Calculated properties

We ran transition-state theory on HSE06-D3(BJ)//r²SCAN+rVV10 on the reaction HfCl4 → HfCl3* + Cl* on unpassivated a-HfO2 slab without adsorbates (at a gas pressure of 10 Pa, in a 1.19 nm² simulation cell) (remark: r2SCAN+rVV10 missed its lab check on sticking probabilities; an unconfirmed saddle; one patch of a glass that a learned potential made; other bonds change too; with estimated vibrations) and found that its log10(k_rev/s⁻¹) at 250 °C is 9.6.